DFT results

WRuO₄ (P6̄m2) by r2SCAN+D3(BJ)-ATM => density of electronic states g(E) within roughly 0.2 eV on either side of the Fermi level 0.323 states/eV per atom, spin polarisation of the electronic states near the Fermi level 65.87 %, maximum atom-resolved spin moment 1.054 Bohr magnetons
RuCoSi₂ (P2₁), biaxial ε∥ = -3%, (001) plane by GGA-PBEsol => density of electronic states g(E) within roughly 0.2 eV on either side of the Fermi level 0.710 states/eV per atom, elastic strain energy 23.31 meV/atom, average in-plane stress (tensile positive) -11.17 GPa
MnFe₃ (Pmm2), +1.6% equibiaxial strain in (010), other strain components zero by r²SCAN => density of electronic states g(E) within roughly 0.2 eV on either side of the Fermi level 1.112 states/eV per atom, Fermi-surface average of vF 3.008 10⁵ m/s, elastic strain energy 11.48 meV/atom, average in-plane stress (tensile positive) 11.31 GPa
Li2CuO2 (C2/c), -1.5% uniaxial strain along [100], other dimensions held by DFT-LDA => density of electronic states g(E) within roughly 0.2 eV on either side of the Fermi level 0.562 states/eV per atom, elastic strain energy 1.415 meV/atom
IrCu₂Al₃ (Fmm2) by r2SCAN+rVV10 => density of electronic states g(E) within roughly 0.2 eV on either side of the Fermi level 0.305 states/eV per atom
NbRuCoNi (Pmmm) by GGA-PBEsol => density of electronic states g(E) within roughly 0.2 eV on either side of the Fermi level 0.893 states/eV per atom, Fermi-surface average of vF 3.029 10⁵ m/s, spin polarisation of the electronic states near the Fermi level -1.79 %, maximum atom-resolved spin moment 0.672 Bohr magnetons
Ca2Hf2SiCl5 (Immm), on the lattice of Sr2Hf2SiCl5 by GGA-PBEsol (remark: doubtful) => density of electronic states g(E) within roughly 0.2 eV on either side of the Fermi level 0.260 states/eV per atom
FeCo2Ni (P4/mmm) by SCAN => density of electronic states g(E) within roughly 0.2 eV on either side of the Fermi level 0.678 states/eV per atom, Fermi-surface average of vF 4.204 10⁵ m/s, spin polarisation of the electronic states near the Fermi level -62.28 %, maximum atom-resolved spin moment 2.961 Bohr magnetons
FeBN₂ (P3̄m1), under an applied pressure of 8 GPa by rev-vdW-DF2 => density of electronic states g(E) within roughly 0.2 eV on either side of the Fermi level 0.447 states/eV per atom
CdRuPBi (R3m) by r²SCAN => density of electronic states g(E) within roughly 0.2 eV on either side of the Fermi level 0.515 states/eV per atom, Fermi-surface average of vF 5.461 10⁵ m/s
Fe3Ni3C2 (C2) by GGA-PBE => density of electronic states g(E) within roughly 0.2 eV on either side of the Fermi level 0.779 states/eV per atom, spin polarisation of the electronic states near the Fermi level -29.98 %, maximum atom-resolved spin moment 2.014 Bohr magnetons
ThSbSe (P4/nmm) by GGA-PBEsol => density of electronic states g(E) within roughly 0.2 eV on either side of the Fermi level 0.430 states/eV per atom, Hill shear modulus 40.26 GPa, isotropic Young's modulus in the Voigt–Reuss–Hill (VRH) scheme 104.7 GPa, C11 128.7 GPa, C12 89.29 GPa, C13 49.69 GPa